Computed values

* cubic CsHgCl3 in Pm-3m, r2SCAN structure: r2SCAN + Boltzmann transport with a constant mean free path (remark: this method missed its lab check; without dispersion, so weakly bound layers or chains may lie too far apart; its Fermi surface is small, so slight doping could change this greatly; it has a gap, or nearly one, in some functional, so may be no metal; may not be converged; the bands' parts of the mean Hall coefficient nearly cancel, so unequal scattering could change even its sign) 295 K Hall concentration (unsigned, from the mean Hall coefficient) 0.295 ×10²² cm⁻³, carrier Hall mobility normalised to a mean free path of 1 nm at 295 K 0.272 cm²/(V s)
* (111) surface of germanium with every outermost atom terminated by a single hydrogen atom, etch step (*Ge)3GeH + H2O(g) + H2O(g) → (*Ge)2GeH(OH) + *GeH + H2O(g) (H2O breaking the Ge-Ge back bond, with a second H2O as the proton's relay), in-plane cell area of 1.25 nm²: transition-state theory on rev-vdW-DF2//r2SCAN+rVV10 (remark: r2SCAN+rVV10 missed its lab check on barriers) log10 of the forward rate constant (s⁻¹) at 25 °C, starting from the adsorbed reactant -28.6, log10 of the forward rate constant (s⁻¹) at 250 °C, starting from the adsorbed reactant -12.3, log10 of the forward rate constant (s⁻¹) at 600 °C, starting from the adsorbed reactant -3.6